crystal	system	theory	result
Nb in place of one Si atom 3.1 Å below the Si-terminated PtSi(011) surface	axes b < a < c, Nb relaxes off the site	rev-vdW-DF2	perpendicular height of niobium measured from the outermost atoms of the clean surface -2.34 Å; off-site relaxation distance of niobium 0.87 Å; Nb–Si nearest-neighbour distance 2.58 Å; Nb–Pt nearest-neighbour distance 2.61 Å; Bader charge on Nb 1.32 e; maximum host-atom displacement 1.12 Å
substitutional Nb impurity at a lattice site 1.9 Å beneath the (100) surface of Pd	-	rev-vdW-DF2	perpendicular height of niobium measured from the outermost atoms of the clean surface -1.85 Å; off-site relaxation distance of niobium 0.08 Å; Nb–Pd nearest-neighbour distance 2.69 Å; Bader charge on Nb 1.51 e; maximum host-atom displacement 0.05 Å